DFT results

Task: estimate the WC result for CaGa₂Al (Pnma, #62) (remark: doubtful: it includes the strain energy of another functional's geometry).
Answer: ΔEf -0.43 eV atom⁻¹

Q: What does DFT (PBEsol) give for the (10-11) surface of SrRu2O6 (P63/mcm) (4.1 Å film)?
A: The IP is 5.53 eV.

Task: estimate the HSE06 hybrid DFT result for an isolated sheet of Ge₃S₂Se₄ (remark: doubtful: the result may owe much to the strain of another method's geometry).
Answer: CBM depth below vacuum 5.61 eV

Q: What does r2SCAN meta-GGA give for Ti₂CoNiSi₂ (Pmc2₁, #26)?
A: The ΔEf is -0.81 eV atom⁻¹.